1. Y₂CuPdO₆ in P2₁/c: r²SCAN+U n(Y 4d) per atom summed over filled states 1.2, occupied Y 4d band center relative to the valence band maximum -3.34 eV, n(Cu 3d) per atom summed over filled states 9.2, occupied Cu 3d band center relative to the valence band maximum -3.77 eV, n(Pd 4d) per atom summed over filled states 7.9, occupied Pd 4d band center relative to the valence band maximum -3.87 eV
2. Cu₂AsSeS₂ in Cmc2₁: r2SCAN meta-GGA n(Cu 3d) per atom summed over filled states 9.7, mean energy of the filled copper 3d states measured from the Fermi level -2.29 eV, n(As 4s) per atom summed over filled states 1.8, mean energy of the filled arsenic 4s states measured from the Fermi level -10.91 eV, n(As 4p) per atom summed over filled states 2.8, n(Se 4p) per atom summed over filled states 4.5
3. ReS₂O₉Cl in P1̄: r²SCAN+rVV10 n(O 2p) per atom summed over filled states 4.7, occupied O 2p band center relative to the valence band maximum -2.73 eV
4. Ta₂NiB₂ in Immm: r2SCAN meta-GGA n(Ta 5d) per atom summed over filled states 4.0, mean energy of the filled tantalum 5d states measured from the Fermi level -3.02 eV, n(Ni 3d) per atom summed over filled states 8.7, mean energy of the filled nickel 3d states measured from the Fermi level -2.75 eV, n(B 2p) per atom summed over filled states 2.6, mean energy of the filled boron 2p states measured from the Fermi level -4.20 eV
5. Ba₂Pd₅Zn₁₂ in R3̄m: r2SCAN meta-GGA n(Ba 5p) per atom summed over filled states 6.0, mean energy of the filled barium 5p states measured from the Fermi level -13.53 eV, n(Pd 4d) per atom summed over filled states 9.6, mean energy of the filled palladium 4d states measured from the Fermi level -3.15 eV, n(Zn 3d) per atom summed over filled states 10, mean energy of the filled zinc 3d states measured from the Fermi level -7.45 eV
6. MgCoSn₄ in I4/mcm: r2SCAN meta-GGA n(Co 3d) per atom summed over filled states 8.0, mean energy of the filled cobalt 3d states measured from the Fermi level -2.08 eV, n(Sn 5s) per atom summed over filled states 1.6, mean energy of the filled tin 5s states measured from the Fermi level -7.23 eV, n(Sn 5p) per atom summed over filled states 2.7, mean energy of the filled tin 5p states measured from the Fermi level -3.57 eV
7. triclinic ditin pyrophosphate: r2SCAN meta-GGA n(Sn 5s) per atom summed over filled states 1.7, occupied Sn 5s band center relative to the valence band maximum -3.26 eV, n(Sn 5p) per atom summed over filled states 1.0, occupied Sn 5p band center relative to the valence band maximum -3.48 eV, n(P 3p) per atom summed over filled states 1.1, occupied P 3p band center relative to the valence band maximum -6.26 eV
8. Ba₂NpTaO₆ in C2/m: r²SCAN+U n(Ba 5p) per atom summed over filled states 5.9, occupied Ba 5p band center relative to the valence band maximum -13.79 eV, n(Np 6d) per atom summed over filled states 1.3, occupied Np 6d band center relative to the valence band maximum -5.26 eV, n(Np 5f) per atom summed over filled states 4.2, occupied Np 5f band center relative to the valence band maximum -0.47 eV